Simulation summary

Task: estimate the HSE06 result for trigonal YMgCl4 (P-3m1).
Answer: calculated smallest direct band-gap energy Eg,dir 1.79 eV